Ba₃Si₂As₄ (space group C2/c)
functional: hybrid DFT (HSE06)
complexity factor of the holes in HSE06: 2.4
hole mass in HSE06, in the lightest direction: 0.99 mₑ
hole mass in HSE06, in the heaviest direction: 2.19 mₑ
least vertical distance from the holes' band to the next, near its edge, in HSE06: 0.09 eV
assured complexity factor of the holes in HSE06: 1.7
assured density-of-states mass of the holes in HSE06: 1.96 mₑ

wurtz-stannite Cu₂HgSiS₄
functional: hybrid DFT (HSE06)
complexity factor of the holes in HSE06: 1.2
hole mass in HSE06, in the lightest direction: 0.58 mₑ
hole mass in HSE06, in the heaviest direction: 2.00 mₑ
least vertical distance from the holes' band to the next, near its edge, in HSE06: 0.10 eV
assured complexity factor of the holes in HSE06: 1.1
assured density-of-states mass of the holes in HSE06: 1.01 mₑ

AgCu₃Al₄Se₈ (space group P1)
functional: hybrid DFT (HSE06)
complexity factor of the holes in HSE06: 0.9
hole mass in HSE06, in the lightest direction: 0.62 mₑ
hole mass in HSE06, in the heaviest direction: 1.16 mₑ
least vertical distance from the holes' band to the next, near its edge, in HSE06: 0.09 eV
assured complexity factor of the holes in HSE06: 0.9
assured density-of-states mass of the holes in HSE06: 0.79 mₑ

ordered MgTe₀.₇₅S₀.₂₅ (space group P4̄3m)
functional: hybrid DFT (HSE06)
complexity factor of the holes in HSE06: 1.9
hole mass in HSE06, in the lightest direction: 1.03 mₑ
hole mass in HSE06, in the heaviest direction: 1.03 mₑ
least vertical distance from the holes' band to the next, near its edge, in HSE06: 0.00 eV
assured complexity factor of the holes in HSE06: 1.9
assured density-of-states mass of the holes in HSE06: 1.56 mₑ

CaZn₂As₂ (space group P3̄m1)
functional: hybrid DFT (HSE06)
complexity factor of the holes in HSE06: 0.9
hole mass in HSE06, in the lightest direction: 0.30 mₑ
hole mass in HSE06, in the heaviest direction: 0.50 mₑ
least vertical distance from the holes' band to the next, near its edge, in HSE06: 0.05 eV
assured complexity factor of the holes in HSE06: 0.9
assured density-of-states mass of the holes in HSE06: 0.33 mₑ

In₂SiS₄ (space group C2/m)
functional: hybrid DFT (HSE06)
complexity factor of the holes in HSE06: 7.4
hole mass in HSE06, in the lightest direction: 0.18 mₑ
hole mass in HSE06, in the heaviest direction: 1.75 mₑ
least vertical distance from the holes' band to the next, near its edge, in HSE06: 1.73 eV
assured complexity factor of the holes in HSE06: 3.2
assured density-of-states mass of the holes in HSE06: 1.01 mₑ

Pb₄SnTe₅ (space group R3̄m)
functional: hybrid DFT (HSE06)
complexity factor of the holes in HSE06: 3.9
hole mass in HSE06, in the lightest direction: 0.05 mₑ
hole mass in HSE06, in the heaviest direction: 0.06 mₑ
least vertical distance from the holes' band to the next, near its edge, in HSE06: 0.27 eV
assured complexity factor of the holes in HSE06: 1.2
assured density-of-states mass of the holes in HSE06: 0.07 mₑ

SmAgZnP₂ (space group P3m1)
functional: hybrid DFT (HSE06)
remark: without spin-orbit coupling
complexity factor of the holes in HSE06: 2.6
hole mass in HSE06, in the lightest direction: 0.21 mₑ
hole mass in HSE06, in the heaviest direction: 0.51 mₑ
least vertical distance from the holes' band to the next, near its edge, in HSE06: 0.00 eV
assured complexity factor of the holes in HSE06: 2.6
assured density-of-states mass of the holes in HSE06: 0.50 mₑ

ordered CdTe₀.₈₇₅Se₀.₁₂₅ (space group F4̄3m)
functional: hybrid DFT (HSE06)
complexity factor of the holes in HSE06: 1.9
hole mass in HSE06, in the lightest direction: 0.53 mₑ
hole mass in HSE06, in the heaviest direction: 0.53 mₑ
least vertical distance from the holes' band to the next, near its edge, in HSE06: 0.00 eV
assured complexity factor of the holes in HSE06: 1.9
assured density-of-states mass of the holes in HSE06: 0.81 mₑ

Nd₂S₃ (neodymium sesquisulfide) (space group Pnma)
functional: hybrid DFT (HSE06)
remark: without spin-orbit coupling
complexity factor of the holes in HSE06: 4.1
hole mass in HSE06, in the lightest direction: 0.62 mₑ
hole mass in HSE06, in the heaviest direction: 1.23 mₑ
least vertical distance from the holes' band to the next, near its edge, in HSE06: 0.00 eV
assured complexity factor of the holes in HSE06: 3.0
assured density-of-states mass of the holes in HSE06: 1.43 mₑ

Cu2Al2TeSe3 (space group C2)
functional: hybrid DFT (HSE06)
complexity factor of the holes in HSE06: 0.9
hole mass in HSE06, in the lightest direction: 0.53 mₑ
hole mass in HSE06, in the heaviest direction: 1.02 mₑ
least vertical distance from the holes' band to the next, near its edge, in HSE06: 0.08 eV
assured complexity factor of the holes in HSE06: 0.9
assured density-of-states mass of the holes in HSE06: 0.67 mₑ

CaZn₂N₂ (space group P3̄m1)
functional: hybrid DFT (HSE06)
complexity factor of the holes in HSE06: 2.4
hole mass in HSE06, in the lightest direction: 0.57 mₑ
hole mass in HSE06, in the heaviest direction: 1.46 mₑ
least vertical distance from the holes' band to the next, near its edge, in HSE06: 0.00 eV
assured complexity factor of the holes in HSE06: 2.4
assured density-of-states mass of the holes in HSE06: 1.30 mₑ

PtGeS (space group Pca2₁)
functional: hybrid DFT (HSE06)
complexity factor of the holes in HSE06: 3.2
hole mass in HSE06, in the lightest direction: 0.32 mₑ
hole mass in HSE06, in the heaviest direction: 0.72 mₑ
least vertical distance from the holes' band to the next, near its edge, in HSE06: 0.09 eV
assured complexity factor of the holes in HSE06: 2.9
assured density-of-states mass of the holes in HSE06: 0.88 mₑ

Cu₃AuIn₄Te₈ (space group P1)
functional: hybrid DFT (HSE06)
complexity factor of the holes in HSE06: 1.3
hole mass in HSE06, in the lightest direction: 0.40 mₑ
hole mass in HSE06, in the heaviest direction: 0.43 mₑ
least vertical distance from the holes' band to the next, near its edge, in HSE06: 0.02 eV
assured complexity factor of the holes in HSE06: 1.3
assured density-of-states mass of the holes in HSE06: 0.50 mₑ

CdAlSbSe (space group R3m)
functional: hybrid DFT (HSE06)
complexity factor of the holes in HSE06: 1.5
hole mass in HSE06, in the lightest direction: 0.20 mₑ
hole mass in HSE06, in the heaviest direction: 2.02 mₑ
least vertical distance from the holes' band to the next, near its edge, in HSE06: 0.29 eV
assured complexity factor of the holes in HSE06: 1.5
assured density-of-states mass of the holes in HSE06: 0.37 mₑ

Tl2Hg3Te4 (space group C2/c)
functional: hybrid DFT (HSE06)
complexity factor of the holes in HSE06: 1.1
hole mass in HSE06, in the lightest direction: 0.21 mₑ
hole mass in HSE06, in the heaviest direction: 1.23 mₑ
least vertical distance from the holes' band to the next, near its edge, in HSE06: 0.40 eV
assured complexity factor of the holes in HSE06: 1.1
assured density-of-states mass of the holes in HSE06: 0.43 mₑ

AgCd₂GaSe₄ (space group Cm)
functional: hybrid DFT (HSE06)
complexity factor of the holes in HSE06: 2.1
hole mass in HSE06, in the lightest direction: 0.21 mₑ
hole mass in HSE06, in the heaviest direction: 4.01 mₑ
least vertical distance from the holes' band to the next, near its edge, in HSE06: 0.23 eV
assured complexity factor of the holes in HSE06: 2.1
assured density-of-states mass of the holes in HSE06: 0.86 mₑ

CdZnTe2 (space group P-4m2)
functional: hybrid DFT (HSE06)
complexity factor of the holes in HSE06: 0.8
hole mass in HSE06, in the lightest direction: 0.40 mₑ
hole mass in HSE06, in the heaviest direction: 0.58 mₑ
least vertical distance from the holes' band to the next, near its edge, in HSE06: 0.09 eV
assured complexity factor of the holes in HSE06: 0.8
assured density-of-states mass of the holes in HSE06: 0.39 mₑ

MgCd₂ZnO₄ (space group Imma)
functional: hybrid DFT (HSE06)
complexity factor of the holes in HSE06: 4.8
hole mass in HSE06, in the lightest direction: 0.65 mₑ
hole mass in HSE06, in the heaviest direction: 1.46 mₑ
least vertical distance from the holes' band to the next, near its edge, in HSE06: 0.00 eV
assured complexity factor of the holes in HSE06: 3.7
assured density-of-states mass of the holes in HSE06: 2.17 mₑ

Cu2HgSiSe4 (space group Pmn21)
functional: hybrid DFT (HSE06)
complexity factor of the holes in HSE06: 0.9
hole mass in HSE06, in the lightest direction: 0.41 mₑ
hole mass in HSE06, in the heaviest direction: 1.38 mₑ
least vertical distance from the holes' band to the next, near its edge, in HSE06: 0.07 eV
assured complexity factor of the holes in HSE06: 0.9
assured density-of-states mass of the holes in HSE06: 0.71 mₑ

ordered Mg₀.₆Cd₀.₄Se (space group I4̄m2)
functional: hybrid DFT (HSE06)
complexity factor of the holes in HSE06: 0.9
hole mass in HSE06, in the lightest direction: 0.88 mₑ
hole mass in HSE06, in the heaviest direction: 7.17 mₑ
least vertical distance from the holes' band to the next, near its edge, in HSE06: 0.08 eV
assured complexity factor of the holes in HSE06: 0.9
assured density-of-states mass of the holes in HSE06: 1.15 mₑ

AgIn₂SbTe₂ (space group I4̄m2)
functional: hybrid DFT (HSE06)
complexity factor of the holes in HSE06: 0.6
hole mass in HSE06, in the lightest direction: 0.39 mₑ
hole mass in HSE06, in the heaviest direction: 0.46 mₑ
least vertical distance from the holes' band to the next, near its edge, in HSE06: 0.07 eV
assured complexity factor of the holes in HSE06: 0.6
assured density-of-states mass of the holes in HSE06: 0.31 mₑ

Ag₃SbTe₃ (space group R3̄)
functional: hybrid DFT (HSE06)
complexity factor of the holes in HSE06: 6.6
hole mass in HSE06, in the lightest direction: 0.44 mₑ
hole mass in HSE06, in the heaviest direction: 0.45 mₑ
least vertical distance from the holes' band to the next, near its edge, in HSE06: 0.25 eV
assured complexity factor of the holes in HSE06: 6.6
assured density-of-states mass of the holes in HSE06: 1.57 mₑ

AcPtI (space group P3̄m1)
functional: hybrid DFT (HSE06)
complexity factor of the holes in HSE06: 17.5
hole mass in HSE06, in the lightest direction: 0.76 mₑ
hole mass in HSE06, in the heaviest direction: 10 mₑ
least vertical distance from the holes' band to the next, near its edge, in HSE06: 1.10 eV
assured complexity factor of the holes in HSE06: 7.5
assured density-of-states mass of the holes in HSE06: 4.00 mₑ